Computed values

## InCuBi2O2S2 in P-4m2, #115, fixed LiCuBi2O2S2 cell
HSE06+D3(BJ) results
computed bandgap: 0.0 eV

## Co6NiTa2Si2 in P3m1
HSE06 hybrid DFT results
computed bandgap: 0.0 eV

## In2Ga3P4As in Cm, at 2 GPa
r2SCAN meta-GGA results
computed bandgap: 1.4 eV

## NaLiTiF6 in P312, #149
WC results
computed bandgap: 4.9 eV

## In4Al2NAs5 in P3m1, #156
revM06 results
computed bandgap: 1.3 eV

## In3Ga2AsSb4 in Imm2, #44
HSE06 hybrid DFT results
computed bandgap: 0.2 eV

## Ce2PdIn8 in P4/mmm, #123, -3% [100] uniaxial strain
DFT (PBEsol) results
computed bandgap: 0.0 eV
experimental value: unstrained Ce2PdIn8 (P4/mmm): band gap 0 eV (a metal, no gap)

## Ni9ZnGa2 in P4/mmm, #123
MS1 results
computed bandgap: 0.0 eV

## Pb4GaNbO8 in Cmmm, #65, pressure: 2 GPa
HSE06 hybrid DFT results
computed bandgap: 2.6 eV

## Sc2NiInO6 in R3, #146
HSE06 hybrid DFT results
computed bandgap: 0.0 eV

## Mn2Ir4TlAl in P4/mmm, #123
HSE06 hybrid DFT results
remark: not the ground state
computed bandgap: 0.0 eV

## Y2Ni3MnGe4 in P-4m2, #115
WC results
computed bandgap: 0.0 eV

## C28H14O6 in P2_1/c, #14, pressure: 4 GPa
r2SCAN meta-GGA results
computed bandgap: 0.5 eV

## Pd2CuAl in P4/mmm, #123, fixed Pd2CuIn cell
HSE06 hybrid DFT results
computed bandgap: 0.0 eV

## ZrAl2N in Cmmm, #65, fixed ZrTi2N cell
HSE03 results
computed bandgap: 0.0 eV

## Sn6Ge5C in P3m1
MS0 results
computed bandgap: 0.0 eV

## CdAl8 in I4/mmm
DFT (PBEsol) results
computed bandgap: 0.0 eV

## LiMoPO in Pmma, -1.2% biaxial strain in the (100) plane
OFR2 results
computed bandgap: 0.0 eV

## GeO in Cmce
HSE06@PBE results
computed bandgap: 2.7 eV

## TlPbGeO3F in P-6m2, #187, pressure: 5 GPa
SCAN0 results
computed bandgap: 3.8 eV

## ZrNbGa in I4/mmm, #139, +2% [110] uniaxial strain
mBEEF results
computed bandgap: 0.0 eV

## Ge3Bi2S6 in R3m, #160, pressure: 0.5 GPa
v2-sregTM results
computed bandgap: 0.0 eV

## kesterite copper zinc silicon sulfide in I-4, #82
DFT-LDA results
computed bandgap: 1.5 eV
experimental value: Cu2ZnSiS4 (α, orthorhombic): band gap 3.25 eV

## HfPdNi2Si4 in Pm, #6, +2.4% strain along [001], no Poisson relaxation
mBEEF results
computed bandgap: 0.0 eV